Ge$_{0.9375}$Sn$_{0.0625}$/Si$_{0.78125}$Ge$_{0.21875}$ heterostructure on Si$_{0.5}$Ge$_{0.5}$(001) | HSE06 with spin–orbit coupling | electron barrier from the first layer into the second -0.426 eV | hole barrier from the first layer into the second 0.818 eV | calculated first layer's gap 0.479 eV | calculated second layer's gap 0.870 eV
TaN/CdZnTe$_2$(110) Schottky contact | r²SCAN with HSE06 band edges (remark: this method failed a lab check: a barrier's change between two contacts on one III–V crystal; this method failed a lab check: a barrier's change between two nitrides or other such compounds on Si or Ge) | electron barrier 0.643 eV | hole barrier 0.833 eV
Zn$_{0.375}$Cd$_{0.625}$Se/Cd$_{0.3125}$Mg$_{0.6875}$Se heterostructure on InP(001) | HSE06 with spin–orbit coupling | electron barrier from the first layer into the second 0.572 eV | hole barrier from the first layer into the second 0.504 eV | calculated first layer's gap 1.62 eV | calculated second layer's gap 2.69 eV
hexagonal lanthana (space group P$\bar{3}$m1) | G0W0 with the Bethe-Salpeter equation (from r²SCAN) | energy of the lowest direct exciton by G0W0 and the Bethe-Salpeter equation 5.42 eV